Task: estimate the r2SCAN+rVV10 result for Y2Be2(BO3)3(OH)·H2O (P1).
Answer: density ρ 3.31 g cm⁻³, energy relative to competing phases 45 meV per atom and E_coh 6.23 eV per atom

Task: estimate the DFT (r2SCAN) result for MoCoB (Pnma).
Answer: √⟨v_F²⟩ 2.50 10⁵ m/s, plasma frequency along the a axis 1.69 eV, ω_p,b 2.27 eV and c-axis plasma frequency 1.82 eV

Task: estimate the r2SCAN+DMFT at 600 K with no U on the anions, paramagnetic, at long wavelengths result for ilmenite-type nickel titanium oxide.
Answer: long-wavelength refractive index from DMFT 2.27

Q: What does G0W0 with spin-orbit coupling give for InKP (C2/m)?
A: The theoretical band-gap energy is 1.35 eV.

Task: estimate the DFT (r2SCAN) result for DyLaO5S2Ti2 (I4mm).
Answer: ΔE_f -3.19 eV per atom

Task: estimate the DFT (r2SCAN) result for LaNb3O8 (Pmma).
Answer: ρλ 40.7 10⁻¹⁶ Ω m², ρλ figure of merit along the optimum axis 15.3 10⁻¹⁶ Ω m², resistivity times electron mean free path along the axis where the product is largest 245.6 10⁻¹⁶ Ω m² and spin polarization of the current (negative for minority spin) 0.00 %

Q: What does DFT (r2SCAN) give for NaCaCu2H6 (P4/mmm)?
A: The shear modulus is 48 GPa and the modulus of elasticity in tension is 119 GPa.

Task: estimate the DFT (r2SCAN) result for the (010) face of InMgNaPbSe4 (Imma).
Answer: surface formation energy 0.35 J/m^2

Task: estimate the hybrid DFT (HSE06) result for HfO3Sn (R3m).
Answer: theoretical E_g^dir 3.76 eV, theoretical electronic band gap E_g with SOC included 3.74 eV, density ρ 7.96 g cm⁻³ and energy relative to competing phases 147 meV per atom

Q: What does DFT-PBEsol give for the (211) face of InPd (Pm-3m)?
A: The surface formation energy is 1.07 J/m^2.

Q: What does DFT (r2SCAN) give for Al4Ga (R-3m)?
A: The spin polarization of the current (negative for minority spin) is 0.00 %, the smallest principal value of the plasma frequency tensor is 10.47 eV, the highest Drude plasma frequency along any direction is 10.70 eV, the ρλ is 6.3 10⁻¹⁶ Ω m², the ρλ figure of merit along the optimum axis is 6.1 10⁻¹⁶ Ω m² and the resistivity times electron mean free path along the axis where the product is largest is 6.8 10⁻¹⁶ Ω m².

Task: estimate the r2SCAN+U result for Be15CrO16 (P-4m2).
Answer: cell volume per atom 7.1 Å³/atom

Q: What does MS2 give for CuRh3Y2 (R-3m)?
A: The ΔE_f is -0.59 eV per atom.

Task: estimate the r2SCAN+rVV10 result for BiInLaSb (P21/m).
Answer: cell volume per atom 30.4 Å³/atom

Task: estimate the HSE06+D3 result for KLaPbSn2Te5 (R3m).
Answer: cell volume per atom 33.5 Å³/atom

Q: What does DFT (r2SCAN) give for B4Ba3Be4O21Si4 (P21)?
A: The magnetic moment per atom is 0.00 μB/atom.